Calculated properties

Task: estimate the r²SCAN result for tetragonal CaZn3Te4 in #115.
Answer: harmonic average of the effective mass of holes over crystal directions 0.715 mₑ

Task: estimate the PBEsol result for orthorhombic HfIn5 in #65 (remark: without LO-TO splitting).
Answer: highest phonon wavenumber at q = 0 (without LO–TO splitting) 151 cm-1